Simulation summary

## MgAl2SeSTe2 [P1]
DFT-PBEsol results
volume per atom: 27.5 Å3/atom

## Mg2Zn2S3Te [Amm2], under 4 GPa pressure
DFT-r2SCAN results
volume per atom: 22.0 Å3/atom

## GePtO4 [Cmmm]
DFT-PBEsol results
volume per atom: 10.2 Å3/atom

## RuAl7 [Cmmm]
PET-MAD-S 1.6 (machine-learned potential) results
volume per atom: 14.9 Å3/atom

## AgSnSb [F-43m], uniaxially strained by +2.25% along [001]
HISS+SOC results
volume per atom: 26.3 Å3/atom

## Gd2Co2Si3Ge3 [C2]
DFT-PBEsol results
volume per atom: 16.3 Å3/atom

## Ti2Pb [P63/mmc]
DFT-r2SCAN results
volume per atom: 19.0 Å3/atom

## BaPtZnAl2 [I4mm]
r2SCAN+D3(BJ)-ATM results
volume per atom: 21.5 Å3/atom

## Ti2ZnN [Cmcm]
DFT-r2SCAN results
volume per atom: 12.6 Å3/atom

## Sr2PdCuAs2 [P-6m2]
DFT-HSE06 results
volume per atom: 23.2 Å3/atom

## Li3AgBr2 [I4/mmm]
DFT-PBEsol results
volume per atom: 19.8 Å3/atom

## CaCdLaAg [P4mm]
DFT-HSE06 results
volume per atom: 28.6 Å3/atom